We ran one-shot HSE06 on r2SCAN+rVV10 orbitals and geometries on a polar o-phase (Pca21) HfO2 (101) film with 12 layers of metal ions and vacuum on both sides (c-axis polarization, 36 Å² cell, 3 H2O added to each surface, 1 H⁺ relocated from the positively poled to the negatively poled surface) (remark: not checked against measurements; some molecules are loosely bound and turn easily; sensitive to the arrangement of H) and found that its change in ionisation energy from the bare film (from the bulk band edge, mean of both faces) is -0.36 eV.
We ran one-shot HSE06 on r2SCAN+rVV10 orbitals and geometries on a polar o-phase (Pca21) Hf0.5Zr0.5O2 (111) film with 5 layers of metal ions and vacuum on both sides (polar c axis, alternating Hf/Zr planes, 1 × (O → 2 Cl) per 45 Å² surface cell on each side) (remark: not checked against measurements; it may have no barrier to the lower form; only metastable) and found that its change in ionisation energy from the bare film (from the bulk band edge, mean of both faces) is 0.59 eV.
When a free-standing (101) film of 8 cation layers cut from polar orthorhombic (Pca21) ZrO2 (polar axis c, with 2 H2O taken up on each face per 37 Å² cell) is calculated with one-shot HSE06 on r2SCAN+rVV10 orbitals and geometries (remark: not checked against measurements; it may have no barrier to the lower form; sensitive to the arrangement of H; only metastable), the change in ionisation energy from the bare film (from the bulk band edge, mean of both faces) is -0.84 eV.